First-principles data

- cubic BN, O_N-Vac_B associate, charge -2, atom: B with 1 O at 1.52 Å and 3 N at 1.55 to 1.57 Å, 1.5 Å from the defect: PBEsol ΔSCF on r2SCAN geometries (remark: such values missed their lab check, which had only other elements) B 1s core-level shift relative to the perfect crystal -0.33 eV